{"formula": "TaTi2O6", "sg": "#136", "xc": "DFT-r2SCAN", "magnetic moment [μB per atom]": 0.1}
{"formula": "elpasolite NpNaCs2Cl6", "xc": "r²SCAN+rVV10", "remark": "the magnetic order is undecided", "magnetic moment [μB per atom]": 0.4}
{"formula": "AuCsS3", "sg": "#11", "xc": "DFT-PBEsol", "magnetic moment [μB per atom]": 0.0}
{"formula": "Ca3As4", "sg": "#14", "xc": "DFT-r2SCAN", "magnetic moment [μB per atom]": 0.0}
{"formula": "lutetium orthotantalate", "sg": "#4", "xc": "DFT-r2SCAN", "magnetic moment [μB per atom]": 0.0}
{"formula": "U2Y2S3", "sg": "#166", "xc": "DFT-HSE06", "magnetic moment [μB per atom]": 0.0}
{"formula": "caesium hexafluorogermanate", "sg": "#225", "xc": "DFT-HSE06", "magnetic moment [μB per atom]": 0.0}
{"formula": "Fe2CaS4", "sg": "#53", "xc": "DFT-r2SCAN", "magnetic moment [μB per atom]": 0.0}
{"formula": "Zn2MgP2", "sg": "#186", "xc": "DFT-r2SCAN", "magnetic moment [μB per atom]": 0.0}
{"formula": "BiLaBr6", "sg": "#146", "xc": "DFT-PBE", "magnetic moment [μB per atom]": 0.0}
{"formula": "GaBa3GeH5", "sg": "#160", "xc": "DFT-r2SCAN", "magnetic moment [μB per atom]": 0.0}
{"formula": "OsSr4O6Cl", "sg": "#123", "xc": "r²SCAN+rVV10", "magnetic moment [μB per atom]": 0.0}
{"formula": "Hg3AsS4F", "sg": "P63mc", "xc": "DFT-r2SCAN", "magnetic moment [μB per atom]": 0.0}
{"formula": "CrCu4Se4", "sg": "#121", "xc": "DFT-r2SCAN", "magnetic moment [μB per atom]": 0.2}
{"formula": "MnZnKF6", "sg": "#70", "xc": "DFT-r2SCAN", "magnetic moment [μB per atom]": 0.4}
{"formula": "Na2PdTe", "sg": "P63/mmc", "xc": "DFT-r2SCAN", "magnetic moment [μB per atom]": 0.0}